Calculated properties

aqueous [Mn(C2O4)(OH)(H2O)3]⁻, octahedral, sextet, ligand bound by 2 carboxyl O; ligand, in any protonation state: oxalate; B3LYP-D4/C-PCM with no outer waters; d_min(Mn–O_carboxyl) 2.187 Å; max r(Mn–O) for bound carboxyl O 2.197 Å; Mn–OH bond length 2.022 Å; min. Mn–water bond length 2.304 Å; longest Mn–OH2 bond length 2.326 Å